Computed values

YInSn(11$\bar{2}$0) surface (space group P3m1, trigonal), 11.4 Å film by DFT-HSE06 => DOS near E$_F$ (about ±0.2 eV) 0.465 states/eV per atom
Ba$_2$Ca$_3$Ag$_2$ (space group C2/m, monoclinic) by DFT-HSE06 => DOS near E$_F$ (about ±0.2 eV) 0.726 states/eV per atom
Y$_2$CuAl$_3$(10$\bar{1}$0) surface (space group P6$_3$/mmc, hexagonal), 9.5 Å film by DFT-HSE06 => DOS near E$_F$ (about ±0.2 eV) 0.548 states/eV per atom
Heusler ScPd$_2$In by WC => DOS near E$_F$ (about ±0.2 eV) 0.501 states/eV per atom, average electron speed at the Fermi level 6.368 10⁵ m/s
MgV$_2$Rh$_3$(101) surface (space group P4/mmm, tetragonal), 10.9 Å film by DFT-r2SCAN => DOS near E$_F$ (about ±0.2 eV) 0.802 states/eV per atom
Sc$_4$Ir$_3$Ag(11$\bar{2}$0) surface (space group R$\bar{3}$m, rhombohedral), 11.4 Å film by DFT-r2SCAN => DOS near E$_F$ (about ±0.2 eV) 0.552 states/eV per atom
Sc$_2$NO(010) surface (space group C2/c, monoclinic), 12.5 Å film by DFT-HSE06 => DOS near E$_F$ (about ±0.2 eV) 0.304 states/eV per atom
Mg$_4$PtPdGe$_2$, slab cut parallel to the (11$\bar{2}$0) plane, about 9 Å thick, with Cd for the outermost Mg by DFT-r2SCAN => DOS near E$_F$ (about ±0.2 eV) 0.261 states/eV per atom
ZrPt$_5$Zn$_4$(110) surface (space group P4/mmm, tetragonal), 8.2 Å film by DFT-r2SCAN => DOS near E$_F$ (about ±0.2 eV) 0.447 states/eV per atom
MgGa$_2$(0001) surface (space group P6$_3$/mmc, hexagonal), 13.6 Å film by DFT-PBEsol (remark: doubtful) => DOS near E$_F$ (about ±0.2 eV) 0.462 states/eV per atom
ThPt$_2$(001) surface (space group I4/mmm, tetragonal), 14.3 Å film by DFT-r2SCAN => DOS near E$_F$ (about ±0.2 eV) 0.312 states/eV per atom
Zn4Al3 (space group P63/m), (0001) surface, 6.9 Å film by DFT-PBEsol => DOS near E$_F$ (about ±0.2 eV) 0.439 states/eV per atom
YCuSi(11$\bar{2}$0) surface (space group P$\bar{6}$m2, hexagonal), 12.2 Å film by TM => DOS near E$_F$ (about ±0.2 eV) 0.581 states/eV per atom
LaIrAl$_3$(100) surface (space group I4mm, tetragonal), 4.3 Å film by r²SCAN+D3(BJ) => DOS near E$_F$ (about ±0.2 eV) 0.585 states/eV per atom
TiTa$_2$Nb$_2$ (space group C2/m, monoclinic) by DFT (LDA) => DOS near E$_F$ (about ±0.2 eV) 1.556 states/eV per atom
Eu2O2S (space group P-3m1) by PBEsol+SOC => DOS near E$_F$ (about ±0.2 eV) 1.832 states/eV per atom, maximum spin magnetic moment on a single atom 6.028 μ_B, maximum on-site orbital magnetic moment (absolute value) 0.960 μ_B
Ti(11$\bar{2}$0) surface (space group R$\bar{3}$m, rhombohedral), 7.2 Å film by DFT-HSE06 => DOS near E$_F$ (about ±0.2 eV) 0.556 states/eV per atom
Pt$_5$Al(100) surface (space group C2/m, monoclinic), 11.5 Å film by DFT-HSE06 => DOS near E$_F$ (about ±0.2 eV) 0.541 states/eV per atom
MnRh$_5$In$_4$(110) surface (space group P4/mmm, tetragonal), 6.7 Å film by DFT-PBEsol => DOS near E$_F$ (about ±0.2 eV) 0.729 states/eV per atom, spin polarization P close to the Fermi level 17.07 %, maximum spin magnetic moment on a single atom 3.805 μ_B
HfTi$_3$Pd$_2$(110) surface (space group P4mm, tetragonal), 6.6 Å film by r²SCAN+rVV10 => DOS near E$_F$ (about ±0.2 eV) 1.241 states/eV per atom
epsilon1-Cu$_3$Ge (space group Pmmn, orthorhombic) by DFT-r2SCAN => DOS near E$_F$ (about ±0.2 eV) 0.265 states/eV per atom
FePt$_3$Ni$_4$(010) surface (space group Immm, orthorhombic), 3.7 Å film by DFT (LDA) => DOS near E$_F$ (about ±0.2 eV) 1.630 states/eV per atom, spin polarization P close to the Fermi level -57.97 %, maximum spin magnetic moment on a single atom 3.234 μ_B
MgZrPtAg (space group F-43m), (110) surface, 9.3 Å film by DFT-r2SCAN => DOS near E$_F$ (about ±0.2 eV) 0.610 states/eV per atom
TlCdSb, (010) film, about 10 Å thick, with Hg for the outermost Tl by DFT-r2SCAN => DOS near E$_F$ (about ±0.2 eV) 0.375 states/eV per atom
Zr$_2$Nb(100) surface (space group P4/nmm, tetragonal), 8.3 Å film by DFT-PBEsol => DOS near E$_F$ (about ±0.2 eV) 1.404 states/eV per atom
AgSn$_2$Se$_3$(010) surface (space group Immm, orthorhombic), 8.6 Å film by DFT (LDA) => DOS near E$_F$ (about ±0.2 eV) 0.426 states/eV per atom
CaZn$_2$Al$_2$, slab cut parallel to the (100) plane, about 8 Å thick, with Si for the outermost Al by DFT-PBEsol (remark: doubtful) => DOS near E$_F$ (about ±0.2 eV) 0.359 states/eV per atom
La$_4$YSe$_5$ (space group I4/mmm, tetragonal) by vdW-DF2 => DOS near E$_F$ (about ±0.2 eV) 0.681 states/eV per atom
Mg$_5$LaY$_2$(100) surface (space group I4/mmm, tetragonal), 5.3 Å film by HISS => DOS near E$_F$ (about ±0.2 eV) 0.725 states/eV per atom
Rh$_2$B(001) surface (space group Pnnm, orthorhombic), 7.9 Å film by HISS+SOC => DOS near E$_F$ (about ±0.2 eV) 0.373 states/eV per atom
Pt6NiZn2 (space group Fmmm), (010) surface, 11.2 Å film by DFT-PBEsol => DOS near E$_F$ (about ±0.2 eV) 0.967 states/eV per atom, spin polarization P close to the Fermi level -15.88 %, maximum spin magnetic moment on a single atom 0.552 μ_B
TiAu$_2$(101) surface (space group I4/mmm, tetragonal), 12.7 Å film by DFT-r2SCAN => DOS near E$_F$ (about ±0.2 eV) 0.584 states/eV per atom, spin polarization P close to the Fermi level 20.25 %, maximum spin magnetic moment on a single atom 0.639 μ_B